## Tl2ZnGeTe4 (#121)
r2SCAN+rVV10 results
mass density: 7.21 g/cm³
energy above the convex hull of competing phases: -6 meV atom⁻¹
energy of cohesion: 2.88 eV atom⁻¹

## Nb5W4 (#139)
r2SCAN results
volume: 16.9 Å3/atom

## Mg32C15Sb (#229)
HSE06 results
volume: 13.9 Å3/atom

## Ra12CaAu7 (#148)
r2SCAN results
volume: 50.3 Å3/atom

## PrFe4B4 (#86)
r2SCAN results
remark: 4f moments left out
largest atomic magnetic moment: 1.85 μB
saturation magnetisation μ_0M_s: 0.00 T
absolute value of the spin polarization at EF: 0.00 %
energetic preference for ferromagnetism over the lowest-lying alternative ordering: -119 meV per magnetic atom

## Zn15SnGe16As8P24(1-10) (#1)
r2SCAN results
remark: may be polar
γ_surf: 0.76 J m⁻²

## Tc2Fe3Al4 (P-3m1), (10-12) surface
r2SCAN results
electron work function: 4.38 eV

## GaMoO4 (#109)
r2SCAN+U results
mass density: 5.99 g/cm³
energy above the convex hull of competing phases: 20 meV atom⁻¹

## cubic Laves phase LaAl2 (#227)
phonons alone in r2SCAN, at 300 K results
r2SCAN electron mean free path at 300 K: 3.9 nm

## MgPdTe (#62)
r2SCAN results
volume: 21.4 Å3/atom

## TlBi2Se4(0001) (#166)
r2SCAN+rVV10 results
electron work function: 5.79 eV

## Al4Ge2O8(OH)F3 (#7)
HSE06 results
calculated electronic band gap: 6.29 eV